DFT results

r²SCAN+rVV10 gives one CH4 molecule in hydrogenated amorphous silicon carbonitride (SiCN:H) with 21% H (modelled as Si46N32C26H28) (at one cell's bottleneck, in a ring of 11 Si, 5 C and 6 N atoms, centred 1.82 Å from the nearest atom of the undisturbed glass, closest contact H to H 1.73 Å) (remark: not checked against measurements; the glass is a bond-switching model; for the intact gas, which may also react with the glass; counted from a lower form of the glass) a barrier to diffusion (highest point of the easiest path through the glass, relative to the lowest site) of 1.32 eV.
rev-vdW-DF2 on r²SCAN+rVV10 geometries predicts that one CO molecule in amorphous SiBCN with 8% H (modelled as Si28B24N54C8H10) (at one cell's bottleneck, in a ring of 8 Si, 3 B and 11 N atoms, centred 2 Å from the nearest atom of the undisturbed glass, closest contact O to H 2.20 Å) (remark: not checked against measurements; the glass is a bond-switching model; for the intact gas, which may also react with the glass; counted from a lower form of the glass) has a barrier to diffusion (highest point of the easiest path through the glass, relative to the lowest site) of 1.76 eV.
r²SCAN+rVV10 gives one Ar atom in amorphous Si2N2O (at one cell's bottleneck, in a ring of 6 Si, 5 N and 1 O atoms, centred 1.56 Å from the nearest atom of the undisturbed glass, closest contact Ar to O 2.23 Å) (remark: not checked against measurements; a learned potential made the glass; counted from a lower form of the glass) a barrier to diffusion (highest point of the easiest path through the glass, relative to the lowest site) of 5.87 eV.
r²SCAN on r²SCAN+rVV10 geometries gives one CO molecule in Si$_4$O$_5$N$_2$ in non-crystalline form (single-cell bottleneck in a ring containing 6 silicon, 1 nitrogen and 5 oxygen atoms, center-to-nearest-atom distance 1.98 Å in the pristine glass, closest approach 2.39 Å between C and O) (remark: not checked against measurements; a learned potential made the glass; for the intact gas, which may also react with the glass; a lower site may be missing) a barrier to diffusion (highest point of the easiest path through the glass, relative to the lowest site) of 1.89 eV.
r²SCAN+rVV10 predicts that one CO molecule in OSG network (SiCOH) of composition Si$_{30}$C$_{10}$O$_{55}$H$_{30}$ with a third as many CH3 groups as silicon atoms (bottleneck geometry for a single cell: centre to nearest atom of the empty glass 1.69 Å, shortest guest–glass separation O···H 2.41 Å) (remark: not checked against measurements; the glass is a bond-switching model; a lower site may be missing) has a barrier to diffusion (highest point of the easiest path through the glass, relative to the lowest site) of 0.66 eV.
rev-vdW-DF2 on r²SCAN+rVV10 geometries predicts that one Ne atom in HfO$_2$ in non-crystalline form (bottleneck geometry for a single cell: centre to nearest atom of the empty glass 1.56 Å, shortest guest–glass separation Ne···O 2.21 Å) (remark: not checked against measurements; a learned potential made the glass; bonds of the glass change; the gas only turns or shifts at the saddle; a structure isn't fully relaxed) has a barrier to diffusion (highest point of the easiest path through the glass, relative to the lowest site) of 2.20 eV.
r²SCAN on r²SCAN+rVV10 geometries predicts that one NH3 molecule in borophosphosilicate glass with three B and two P to 14 Si (modelled as Si28B6P4O75) (remark: not checked against measurements; the glass is a bond-switching model; in some cells a lower path may be missing, or a structure isn't fully relaxed, or the barrier is only a lower bound for its path) has a barrier to diffusion (highest point of the easiest path through the glass, relative to the lowest site, median over 5 cells) of 1.55 eV.
r²SCAN+rVV10 gives one H2 molecule in Al$_2$SiO$_5$ in non-crystalline form (remark: not checked against measurements; a learned potential made the glass; in some cells counted from a lower form of the glass) a barrier to diffusion (highest point of the easiest path through the glass, relative to the lowest site, median over 5 cells) of 1.29 eV and a barrier to diffusion with zero-point energy (highest point of the easiest path through the glass, relative to the lowest site, median over 5 cells) of 1.32 eV.
PBE0-D3(BJ) on r²SCAN+rVV10 geometries gives one Ne atom in amorphous AlN (remark: not checked against measurements; a learned potential made the glass; in some cells counted from a lower form of the glass) a barrier to diffusion (highest point of the easiest path through the glass, relative to the lowest site, median over 5 cells) of 2.78 eV.
PBE0-D3(BJ) on r²SCAN+rVV10 geometries predicts that one NO molecule in organosilicate glass (SiCOH) with CH2 as a quarter of its bridges (modelled as Si32C16O48H32) (remark: not checked against measurements; the glass is a bond-switching model; the search can miss sites where the gas takes an electron or reacts; in some cells a lower site may be missing) has a barrier to diffusion (highest point of the easiest path through the glass, relative to the lowest site, median over 5 cells) of 0.74 eV.
r²SCAN+rVV10 predicts that one Ne atom in a-BN (sp²) (passing through the bottleneck of one cell (ring of 6 B and 6 N), centred 1.88 Å from the nearest atom of the undeformed glass, tightest contact Ne to B at 2.17 Å) (remark: not checked against measurements; the glass is a bond-switching model; counted from a lower form of the glass) has a barrier to diffusion (highest point of the easiest path through the glass, relative to the lowest site) of 3.15 eV.
rev-vdW-DF2 on r²SCAN+rVV10 geometries gives one NO molecule in amorphous silicon nitride with 20 at.% incorporated H (SiN:H, simulated as Si$_{44}$N$_{62}$H$_{26}$) (remark: not checked against measurements; the glass is a bond-switching model; the search can miss sites where the gas takes an electron or reacts; for the intact gas, which may also react with the glass; in some cells the gas is partly an ion, which semilocal DFT favours, or the gas reacts beyond the saddle, or some of the gas's spin passes to the glass, or a lower site may be missing) a barrier to diffusion (highest point of the easiest path through the glass, relative to the lowest site, median over 5 cells) of 1.65 eV.